Calculated properties

| Formula | Space group | Case | Theory | Result |
|---|---|---|---|---|
| n = 3 Ruddlesden–Popper Sr<sub>4</sub>Ti<sub>3</sub>O<sub>10</sub> | - | - | r²SCAN | bulk modulus 163 GPa |
| SrGeSe<sub>2</sub> | P2<sub>1</sub>/c, no. 14 | - | HSE06 | computed minimum vertical gap between the valence and conduction bands 2.04 eV; computed fundamental gap including spin–orbit effects 2.00 eV; density 4.55 g/cc; decomposition energy (negative if stable) 38 meV atom⁻¹ |
| Hf<sub>3</sub>BeN | Cmcm, no. 63 | - | r²SCAN | computed band gap 0.0 eV |
| Y<sub>3</sub>C | Immm, no. 71 | - | vdW-DF3-opt2 | average volume per atom 25 Å^3/atom |
| MgTiN<sub>2</sub> | R-3m, no. 166 | neutral nitrogen vacancy (VN), μ_N at the N-rich limit | r²SCAN | ΔE<sub>f</sub> 2.7 eV |
| LuBiTe<sub>3</sub> | R3m, no. 160 | - | r2SCAN+rVV10 | density 7.52 g/cc; decomposition energy (negative if stable) 23 meV atom⁻¹; cohesive energy (E<sub>coh</sub>) 3.79 eV/atom |
| calcium ferrite-type CaAl<sub>2</sub>O<sub>4</sub> | - | (111)-oriented surface | r²SCAN | surface formation energy 1.7 J/m² |
| Zr<sub>4</sub>PtGa | P4/mcc, no. 124 | (102)-oriented surface | r²SCAN | work function φ 3.6 eV |
| Ca<sub>2</sub>LaIr | Cmcm, no. 63 | - | r²SCAN | average volume per atom 32 Å^3/atom |
| NiZnBi | F-43m, no. 216 | - | r²SCAN | net magnetization 0.0 μ_B/atom |
| strontium metaborate | Pbcn, no. 60 | - | r²SCAN | bulk modulus 76 GPa |
| ScAl3N4 | Cm | - | HSE06 | average volume per atom 11 Å^3/atom |
| LiWRu2 | Fm-3m | - | r²SCAN | rigidity modulus 92 GPa; E-modulus 244 GPa |
| chalcopyrite magnesium germanium phosphide | - | - | optB86b-vdW | net magnetization 0.0 μ_B/atom |
| Ti<sub>4</sub>SiN<sub>2</sub> | Cmcm, no. 63 | - | r²SCAN | bulk modulus 206 GPa |
| rhodium ditelluride | Pa-3, no. 205 | (110)-oriented surface | PBEsol | work function φ 4.8 eV |